{"compound": "Cu2GeTe2Se", "space_group": "Cmc21", "method": "r2SCAN+rVV10", "worst-axis resistivity scaling figure of merit ρ_0 × λ [×10⁻¹⁶ Ω m²]": 895}
{"compound": "La6CoGa2", "space_group": "P-62m", "method": "DFT-r2SCAN", "worst-axis resistivity scaling figure of merit ρ_0 × λ [×10⁻¹⁶ Ω m²]": 30.4}
{"compound": "Ca₃CrN₃", "space_group": "P6₃/m", "method": "DFT-r2SCAN", "worst-axis resistivity scaling figure of merit ρ_0 × λ [×10⁻¹⁶ Ω m²]": 159}
{"compound": "Pd₈GeSb₂", "space_group": "C2/m", "method": "DFT-r2SCAN", "worst-axis resistivity scaling figure of merit ρ_0 × λ [×10⁻¹⁶ Ω m²]": 22.0}
{"compound": "NdRh2P2", "space_group": "P4/nmm", "method": "DFT-r2SCAN", "worst-axis resistivity scaling figure of merit ρ_0 × λ [×10⁻¹⁶ Ω m²]": 27.8}
{"compound": "Sc₃Pd₂Al₃Si", "space_group": "P6̄2m", "method": "DFT-r2SCAN", "worst-axis resistivity scaling figure of merit ρ_0 × λ [×10⁻¹⁶ Ω m²]": 31.6}
{"compound": "USnTe", "space_group": "P4/nmm", "method": "r2SCAN+rVV10", "worst-axis resistivity scaling figure of merit ρ_0 × λ [×10⁻¹⁶ Ω m²]": 160}
{"compound": "TiW", "space_group": "P4/nmm", "method": "DFT-r2SCAN", "worst-axis resistivity scaling figure of merit ρ_0 × λ [×10⁻¹⁶ Ω m²]": 12.2, "current spin polarisation P [%]": 18}
{"compound": "Rb₃AgMn₂Br₉", "space_group": "P3̄m1", "method": "r2SCAN+U+rVV10", "worst-axis resistivity scaling figure of merit ρ_0 × λ [×10⁻¹⁶ Ω m²]": 97.5, "current spin polarisation P [%]": 100}
{"compound": "La6AgSe5", "space_group": "C2/m", "method": "r2SCAN+rVV10", "worst-axis resistivity scaling figure of merit ρ_0 × λ [×10⁻¹⁶ Ω m²]": 38.1}
{"compound": "RhCu₂Au", "space_group": "P4/mmm", "method": "DFT-r2SCAN", "worst-axis resistivity scaling figure of merit ρ_0 × λ [×10⁻¹⁶ Ω m²]": 15.4}
{"compound": "La₄Y₃In₄", "space_group": "Immm", "method": "DFT-r2SCAN", "worst-axis resistivity scaling figure of merit ρ_0 × λ [×10⁻¹⁶ Ω m²]": 73.3}
{"compound": "La8PdAl2", "space_group": "C2/m", "method": "DFT-r2SCAN", "worst-axis resistivity scaling figure of merit ρ_0 × λ [×10⁻¹⁶ Ω m²]": 33.9}
{"compound": "NbVWMo3", "space_group": "P21/m", "method": "DFT-r2SCAN", "worst-axis resistivity scaling figure of merit ρ_0 × λ [×10⁻¹⁶ Ω m²]": 9.88}
{"compound": "Au₆Zn₈Sn", "space_group": "R3̄", "method": "DFT-r2SCAN", "worst-axis resistivity scaling figure of merit ρ_0 × λ [×10⁻¹⁶ Ω m²]": 19.3}
{"compound": "NbFe₂Ir", "space_group": "P4/mmm", "method": "DFT-r2SCAN", "worst-axis resistivity scaling figure of merit ρ_0 × λ [×10⁻¹⁶ Ω m²]": 9.26}